Computed values

formula  symmetry  system  method  remark  result  observed
Na2PbGeTe3Se  Cm  -  PBEsol  doubtful  static dielectric constant ε_0 29  -
CsIrTe2  P63/mmc  -  r2SCAN  -  cell length a 4.157 angstrom; unit-cell parameter c 16.54 angstrom; mass density 7.786 g/cm^3; mean NN distance 2.970 angstrom  -
TaRu5  Cmmm  -  HSE12s  -  frequency of the lowest Γ-point optical mode (negative values denote imaginary frequencies) 97.90 1/cm  -
CsKBi2O4  C2  -  PBEsol  -  directionally averaged hole effective mass (harmonic mean) 1.807 m₀; G_H 10.04 GPa; Young's modulus (Voigt–Reuss–Hill average) 26.07 GPa; maximum phonon frequency at Γ (simulation cell) 538.0 1/cm; energy of mixing ΔE_mix (reference states: KBiO2 and CsBiO2, both in space group C2/c) 23.12 meV atom⁻¹; isotropic Poisson ratio (VRH) 0.298  -
CrMoRu  Imma  -  PBEsol  -  longitudinal wave velocity of the polycrystalline aggregate 6.519 km/s; polycrystalline shear wave velocity 3.409 km/s; Θ_D (elastic) 476.1 K  -
BeCu2SiS4  I-42m  -  HSE03  -  calculated bandgap energy 2.5 eV  -
ZrNiSi2  Pmma  fixed ZrTiSi2 cell  PBEsol  -  mean density of states in a window of roughly ±0.4 eV centred on E_F 0.445 states/eV per atom  -
Sb4S4I3Cl  Cm  -  rVV10  -  CBM effective mass 0.39 m₀  -
La2Al2Se  C2/m  -  WC  -  calculated bandgap energy 0.0 eV  -
Pb2CdSnTe4  P4mm  -  r2SCAN+SOC  -  mean density of states in a window of roughly ±0.2 eV centred on E_F 0.085 states/eV per atom  -
GeO2  Ima2  -  r2SCAN+SOC  -  calculated bandgap energy 4.4 eV  GeO2 (amorphous): optical gap 5.63 eV
InGaScAsS3  Cm  -  PBEsol  -  volume 26 Å³/atom  -
SrNa6F8  R-3  -  PBEsol  -  E_f -2.9 eV atom⁻¹  -
MgZn3SeSTe2  Pm  -  r2SCAN  -  E_f -0.8 eV atom⁻¹  -
corundum-type In2S3  -  biaxially strained by +1% in the (10-10) plane, cell otherwise fixed  HSE06  -  mean NN distance 2.574 angstrom; shortest In–neighbor distance in the first coordination shell 2.572 angstrom; first-shell In bond distance (max.) 2.731 angstrom  -
Re3C  P-6m2  -  HSE06  -  mean density of states in a window of roughly ±0.4 eV centred on E_F 0.295 states/eV per atom; maximum phonon frequency at Γ (simulation cell) 699.9 1/cm  -
HfIrCu  Cmcm  under biaxial strain of -2.25% in the (010) plane  SCAN+rVV10  -  mean density of states in a window of roughly ±0.2 eV centred on E_F 0.510 states/eV per atom  -
CdCuGe2P4  I-4  -  PET-OMat-S (machine-learned potential)  -  volume 21 Å³/atom  -
cubic perovskite SrFeO3  Pm-3m  +1.5% uniaxial strain along [001]  r2SCAN  -  mass density 5.633 g/cm^3; mean NN distance 2.071 angstrom; shortest Fe–neighbor distance in the first coordination shell 1.906 angstrom; first-shell Fe bond distance (max.) 1.942 angstrom; mean transverse normal strain -0.418 %  unstrained SrFeO3 (perovskite, Pm-3m): density 5.488 g/cm³ (from unit-cell volume)
BaHgO2  P6_3/mmc  -  PBEsol  -  E_f -1.7 eV atom⁻¹  -
HfAu3S4  P-43m  -  mBEEF  -  volume 26 Å³/atom  -
Lu2InGaN4  Amm2  -  HSE06  -  volume 15 Å³/atom  -
TiCuAl  P63/mmc  -  MACE-MPA-0 (machine-learned potential)  -  E_f -0.3 eV atom⁻¹  -
CsKH2Cl4  I422  -  r2SCAN+SOC  doubtful  directionally averaged hole effective mass (harmonic mean) 1.441 m₀  -
Na2InGaSe4  I-4  -  r2SCAN  -  E_f -1.0 eV atom⁻¹  -
KSnO3  P4mm  -  HSE06  -  mean density of states in a window of roughly ±0.2 eV centred on E_F 0.874 states/eV per atom  -
HgSnSe  Cmme  external pressure of 6 GPa  PET-OMAD-S (machine-learned potential)  -  volume 23 Å³/atom  -
In5Al2As4P3  R3m  [1-100]–[0001] shear strain: +4.5%  PET-MAD-S 1.6 (machine-learned potential)  -  strain energy per atom 4.711 meV atom⁻¹; shear stress 1.286 GPa  -
TiMo2Ir  F-43m  -  PBEsol  -  E_f -0.3 eV atom⁻¹  -
SnGeO4  Pmmm  +1.5% uniaxial strain along [100]  PBEsol  -  calculated bandgap energy 0.6 eV  -
BeZnS2  I-42d  -  r2SCAN  -  E_f -1.1 eV atom⁻¹  -
InB2AsSb2  P3m1  -  MACE-MPA-0 (machine-learned potential)  -  E_f 0.3 eV atom⁻¹  -